{"compound": "Co2NdGe2", "space_group": "I4/mmm", "method": "r2SCAN", "elastic tensor component C11 [GPa]": 211, "elastic tensor component C12 [GPa]": 49.9, "elastic tensor component C13 [GPa]": 81.7, "elastic tensor component C33 [GPa]": 176, "elastic tensor component C44 [GPa]": 82.3, "elastic tensor component C66 [GPa]": 74.4}
{"compound": "Ni9TiGe2", "space_group": "P4/mmm", "method": "r2SCAN", "plasma frequency ωp [eV]": 2.05, "square root of the mean-square Fermi velocity [×10⁵ m/s]": 1.94, "figure of merit ρ0λ [×10⁻¹⁶ Ω m²]": 26.7, "minimum plasma frequency [eV]": 1.99, "highest plasma frequency ωp in any direction [eV]": 2.08, "figure of merit ρλ along the optimal transport axis [×10⁻¹⁶ Ω m²]": 26.2}